Within DFT-r2SCAN, SnO2 (P42/mnm) doped on the Sn site at an atomic ratio W/(W + Sn) = 2.08% (5.7×10²⁰ cm⁻³) (periodically repeated neutral dopants, lattice constants fixed at the undoped r2SCAN values, no SOC) (remark: not checked against measurements) is found to have a calculated mean energy of the majority-spin in-gap impurity band above the valence band maximum of 1.52 eV, a calculated offset from the valence band maximum to the bottom of the majority-spin in-gap dopant band of 1.52 eV, a calculated height of the majority-spin in-gap dopant band top above the VB edge of 1.53 eV, an occupation of the spin-up (majority) impurity band in the bandgap of 100 %, a W contribution to the majority-spin impurity band in the band gap of 70 % and a contribution of the atoms neighboring W to the majority-spin in-gap impurity band of 8 %.